{"compound": "MoS₆Se₂Sn₃", "space_group": "C2/m", "method": "PET-OMat-S (machine-learned potential)", "remark": "without LO-TO splitting", "highest zone-center phonon [cm-1]": 289}
{"compound": "Au₄BaPd₂", "space_group": "I4/mmm", "method": "r2SCAN", "resistivity at 300 K [μΩ cm]": 20.8}
{"compound": "half-Heusler NiSiTi", "method": "PBEsol", "theoretical smallest direct gap [eV]": 1.255}
{"compound": "HfNiZn", "space_group": "I4mm", "method": "PBEsol", "volume [Å³/atom]": 14.8}